Simulation summary

[DD-PBE0 on HSE06 geometries] quartz-type GeO2, N-Y pair (N_O–Y_Ge), charge +1, spin 1/2, about C1 symmetry, nucleus: Y with 5 O at 2.05 to 2.81 Å and 1 N at 2.37 Å, part of the defect, 2.37 Å from the atom with the most spin (remark: a lower, rearranged state exists): Voronoi spin population of the atom = 0.004 electrons
[r2SCAN on HSE06 geometries] 3C-SiC (F-43m), C-H pair (C_Si–H_i), 3C polytype, charge 0, spin 1/2, about C3v symmetry, nucleus: Si with 4 C at 1.88 to 1.90 Å, 2.63 Å from the atom with the most spin, mean of 3 alike: Voronoi spin population of the atom = 0.029 electrons
[PBEsol on HSE06 geometries] zincblende GaAs (F-43m), substitutional Na impurity at the Ga site, charge -1, spin 1/2, about C3v symmetry, nucleus: As with 3 Ga at 2.44 Å and 1 Na at 2.68 Å, with the most spin: Voronoi spin population of the atom = 0.367 electrons
[HSE06] Si-I, Pt-Te pair (Pt_Si–Te_Si), charge +1, spin 1/2, about Cs symmetry, nucleus: Si with 4 Si at 2.35 to 2.37 Å, 3.88 Å from the atom with the most spin, mean of 2 alike: Voronoi spin population of the atom = 0.043 electrons, N_s↑ − N_s↓ in the atom's PAW sphere = 0.004 electrons, p-projected spin magnetization within the atom's PAW sphere = 0.014 electrons, d contribution to the site's PAW-sphere spin magnetisation = 0.002 electrons
[PBEsol on HSE06 geometries] hafnium oxide (HfO2) (Pca21), Al-Ta pair (Al_Hf–Ta_Hf), charge +1, spin 1/2, about C1 symmetry, nucleus: Ta with 7 O at 1.93 to 2.26 Å, part of the defect, 4.19 Å from the atom with the most spin (remark: the electron may be partly the host's own): Voronoi spin population of the atom = 0.000 electrons
[HSE06] monoclinic ZrO2 (P21/c), C-N pair (C_O–N_O), charge +2, spin 1/2, on the O site with 3 Zr at a mean 2.09 Å and the O site with 3 Zr at a mean 2.09 Å, about C1 symmetry, nucleus: Zr with 5 O at 2.06 to 2.18 Å, 1 N at 2.28 Å and 1 C at 2.29 Å, 2.29 Å from the atom with the most spin: Voronoi spin population of the atom = 0.177 electrons, N_s↑ − N_s↓ in the atom's PAW sphere = 0.013 electrons, p-projected spin magnetization within the atom's PAW sphere = 0.008 electrons, d contribution to the site's PAW-sphere spin magnetisation = 0.118 electrons, f-projected spin magnetization within the atom's PAW sphere = 0.002 electrons
[HSE06] wurtzite AlN, substitutional Re impurity at the Al site, charge -1, spin 5/2, about C3v symmetry, nucleus: Re with 4 N at 2.09 to 2.15 Å, part of the defect and with the most spin: Voronoi spin population of the atom = 3.446 electrons, N_s↑ − N_s↓ in the atom's PAW sphere = 0.047 electrons, p-projected spin magnetization within the atom's PAW sphere = 0.142 electrons, d contribution to the site's PAW-sphere spin magnetisation = 3.004 electrons
[HSE06] zircon-type HfSiO4, Ti-vacancy pair (Ti_Hf–Va_O), charge +1, spin 1/2, about Cs symmetry, nucleus: Ti with 7 O at 2.02 to 2.50 Å, part of the defect and with the most spin: Voronoi spin population of the atom = 0.920 electrons, N_s↑ − N_s↓ in the atom's PAW sphere = 0.005 electrons, p-projected spin magnetization within the atom's PAW sphere = 0.007 electrons, d contribution to the site's PAW-sphere spin magnetisation = 0.874 electrons
[DD-PBE0 on HSE06 geometries] rutile SnO2, substitutional Y impurity at the Sn site, charge +1, spin 1, about C2v symmetry, nucleus: Sn with 6 O at 2.04 to 2.08 Å, 4.76 Å from the atom with the most spin, mean of 4 alike: Voronoi spin population of the atom = 0.000 electrons
[HSE06] zinc-blende InP (F-43m), S on P's site next to a vacancy of P, charge +1, spin 1/2, about C1 symmetry, nucleus: P with 4 In at 2.54 to 2.58 Å, 6.43 Å from the atom with the most spin (remark: this charge is never the stable one): Voronoi spin population of the atom = 0.053 electrons, N_s↑ − N_s↓ in the atom's PAW sphere = 0.006 electrons, p-projected spin magnetization within the atom's PAW sphere = 0.025 electrons, d contribution to the site's PAW-sphere spin magnetisation = 0.001 electrons
[HSE06] A-type La2O3, substitutional Mn impurity at the La site, charge 0, spin 2, about C1 symmetry, nucleus: La with 7 O at 2.35 to 2.73 Å, 3.38 Å from the atom with the most spin, mean of 2 alike: Voronoi spin population of the atom = 0.002 electrons, f-projected spin magnetization within the atom's PAW sphere = 0.001 electrons
[HSE06] alpha-Al2O3, Ga-Hf pair (Ga_Al–Hf_Al), charge 0, spin 1/2, about C3 symmetry, nucleus: Hf with 6 O at 2.04 to 2.09 Å, part of the defect, 2.67 Å from the atom with the most spin (remark: this charge is never the stable one): Voronoi spin population of the atom = 0.217 electrons, N_s↑ − N_s↓ in the atom's PAW sphere = 0.003 electrons, p-projected spin magnetization within the atom's PAW sphere = 0.003 electrons, d contribution to the site's PAW-sphere spin magnetisation = 0.197 electrons
[r2SCAN on HSE06 geometries] magnesium oxide (MgO) (Fm-3m), Sc-Ti pair (Sc_Mg–Ti_Mg), charge +1, spin 1, about C2v symmetry, nucleus: Sc with 6 O at 2.10 to 2.13 Å, part of the defect, 2.88 Å from the atom with the most spin: Voronoi spin population of the atom = 0.173 electrons
[HSE06] zinc-blende GaP (F-43m), Zn on Ga's site next to Zn on Ga's site, charge -1, spin 1/2, about C2v symmetry, nucleus: P with 2 Ga at 2.32 Å and 2 Zn at 2.39 Å, with the most spin (remark: probably depends on the cell's size): Voronoi spin population of the atom = 0.236 electrons, N_s↑ − N_s↓ in the atom's PAW sphere = 0.004 electrons, p-projected spin magnetization within the atom's PAW sphere = 0.143 electrons, d contribution to the site's PAW-sphere spin magnetisation = 0.001 electrons
[DD-PBE0 on HSE06 geometries] tetragonal SrTiO3 (I4/mcm), Ru on Ti's site, charge -1, spin 1/2, about C4h symmetry, nucleus: Ti with 6 O at 1.90 to 1.99 Å, 3.88 Å from the atom with the most spin, mean of 4 alike (remark: some of the distortion may be the host's own): Voronoi spin population of the atom = 0.004 electrons
[HSE06] wurtzite GaN (P63mc), Ru on Ga's site, charge +2, spin 1/2, about Cs symmetry, nucleus: Ru with 4 N at 1.88 to 1.93 Å, part of the defect and with the most spin: Voronoi spin population of the atom = 0.651 electrons, N_s↑ − N_s↓ in the atom's PAW sphere = 0.003 electrons, p-projected spin magnetization within the atom's PAW sphere = -0.005 electrons, d contribution to the site's PAW-sphere spin magnetisation = 0.639 electrons, f-projected spin magnetization within the atom's PAW sphere = -0.001 electrons
[r2SCAN on HSE06 geometries] α-Ge, Co at a substitutional site, at the measured lattice, charge -1, spin 1, about C3v symmetry, nucleus: Ge with 4 Ge at 2.45 to 2.47 Å, 3.97 Å from the atom with the most spin, mean of 3 alike (remark: sensitive to the k-mesh): Voronoi spin population of the atom = 0.002 electrons
[HSE06] beta-Ga2O3 (C2/m), Cl-Li pair (Cl_O–Li_Ga), charge +1, spin 1, on the Ga site with 4 O at a mean 1.84 Å and the O site with 3 Ga at a mean 1.91 Å, about Cs symmetry, nucleus: Ga with 4 O at 1.82 to 1.89 Å, 1.89 Å from the atom with the most spin, mean of 2 alike: Voronoi spin population of the atom = -0.005 electrons, N_s↑ − N_s↓ in the atom's PAW sphere = -0.004 electrons, p-projected spin magnetization within the atom's PAW sphere = -0.009 electrons, d contribution to the site's PAW-sphere spin magnetisation = 0.005 electrons
[PBEsol on HSE06 geometries] ordered Hf0.5Zr0.5O2 (Pc), substitutional Rh impurity at the Hf site, polar orthorhombic phase, Hf and Zr in alternate (001) planes, charge 0, spin 1/2, about C1 symmetry, nucleus: Zr with 7 O at 2.06 to 2.29 Å, 3.62 Å from the atom with the most spin: Voronoi spin population of the atom = 0.009 electrons
[r2SCAN on HSE06 geometries] c-In2O3, Al-Mo pair (Al_In–Mo_In), charge +1, spin 1, on the In site with 6 O at a mean 2.18 Å and the In site with 6 O at a mean 2.19 Å, about C1 symmetry, nucleus: Mo with 6 O at 2.01 to 2.17 Å, part of the defect and with the most spin: Voronoi spin population of the atom = 1.599 electrons
[DD-PBE0 on HSE06 geometries] rutile TiO2 (P42/mnm), F on O's site next to F on O's site, charge 0, spin 1, about C2 symmetry, nucleus: Ti with 6 O at 1.91 to 2.00 Å, 3.56 Å from the atom with the most spin, mean of 2 alike: Voronoi spin population of the atom = 0.022 electrons
[PBEsol on HSE06 geometries] zincblende Si0.5Ge0.5, P-P pair (P_Ge–P_Si), an ordered alloy, charge +1, spin 1/2, about C3v symmetry, nucleus: P with 3 Ge at 2.38 Å and 1 P at 2.68 Å, part of the defect and with the most spin: Voronoi spin population of the atom = 0.250 electrons